Calculated properties

formula, case, functional, remark, result
Cl_O in amorphous In-Ga-Zn-O (In:Ga:Zn = 1:1:4), "O site with original O–Zn bond lengths of 1.94, 1.99, 2.01 and 2.02 Å, E_F at the CBM, referenced to ½Cl2 and ½O2", DD-PBE0, a learned potential made the glass; not checked against measurements; one site in one model; may include the glass's own relaxation, formation energy (charge +1) 1.15 eV; formation energy (charge -1) 2.20 eV
Ta(HCl)NCl4 adsorbed on the N termination of epsilon-TaN(10-11), -, optB88-vdW//rev-vdW-DF2, "the same calculation in rev-vdW-DF2 missed its lab check; some starts fell apart, so it may be short-lived", "formation energy (against Ta(s), HCl(g), NH3(g) and H2(g)) -7.93 eV"
interstitial F in amorphous In-Ga-O with an In/Ga atomic ratio of 1/2, "fluoride site in the -1 state, F bound to 2 In (2.11, 2.13 Å), E_F at the CB edge, ref. ½F2", r²SCAN, a learned potential made the glass; not checked against measurements; one site in one model; includes a lasting rearrangement of the glass, formation energy (charge -1) -3.25 eV
ring-closed CH2CH2CH2CHCHCH adsorbed on the aluminum-terminated (110) face of Al3Ti, -, optB88-vdW//rev-vdW-DF2, the same calculation in rev-vdW-DF2 missed its lab check, formation energy (against CH4(g) and H2(g)) 4.87 eV